Crystal & Symmetry & Case & Functional & Result & measured \\
\hline
Sc7Sb2Te2 & Imm2 & - & r²SCAN+rVV10 & density 5.20 g cm⁻³; energy above the convex hull of competing phases 68 meV atom⁻¹; E$_{coh}$ 4.58 eV/atom; total DOS at the Fermi energy 0.69 per eV per atom & - \\
Rb2Nb3F9 & C2/m & (010) surface & r²SCAN & surface formation energy 0.1 J/m² & - \\
Co2Si & P-62m & - & r²SCAN & modulus of rigidity 86 GPa; Young's modulus 229 GPa & Co2Si (Pnma): Young's modulus = 150 GPa \\
Hf$_{40}$Sc$_{7}$Li & P$\bar{6}$2m, #189 & treated as non-magnetic & r²SCAN & density 11.52 g cm⁻³; E$_{coh}$ 5.90 eV/atom; total DOS at the Fermi energy 0.60 per eV per atom & - \\
W$_{2}$Sc(210) & Fd$\bar{3}$m, #227 & - & r²SCAN & surface formation energy 2.7 J/m² & - \\
MnSc7W12O48 & P1 & - & r²SCAN & density 4.52 g cm⁻³; energy above the convex hull of competing phases 10 meV atom⁻¹; E$_{coh}$ 6.59 eV/atom & - \\
Y$_{2}$CaO$_{4}$(100) & Fd$\bar{3}$m, #227 & - & r²SCAN & surface formation energy 1.1 J/m² & - \\
Zn$_{2}$BaO$_{3}$ & Immm, #71 & - & evGW0 & theoretical energy gap 3.8 eV & - \\